DFT results

## monoclinic ZnCdHgAsI3 (space group Pm, #6)
PBEsol+D3(BJ) results
remark: doubtful: it includes the strain energy of another functional's geometry
energy of mixing from Cd2HgAsI3 and Zn2HgAsI3 in the Pm structure: -4.911 meV/atom